Simulation summary

One NO molecule in densified amorphous SiO2 was studied in transition-state theory on r2SCAN on r2SCAN+rVV10 geometries (remark: not checked against measurements; the glass is a bond-switching model; the search can miss sites where the gas takes an electron or reacts; uncertain by an order of magnitude or more; a real film may be far more permeable; in some cells a lower path may be missing), where its log10 of the permeability in mol/(m s Pa) (dilute gas, 25 °C, median over 5 cells) equals -47.0, its log10 of the permeability in mol/(m s Pa) (dilute gas, 200 °C, median over 5 cells) equals -35.5, its log10 of the permeability in mol/(m s Pa) (dilute gas, 400 °C, median over 5 cells) equals -29.5 and its log10 of the permeability in mol/(m s Pa) (dilute gas, 900 °C, median over 5 cells) equals -23.5.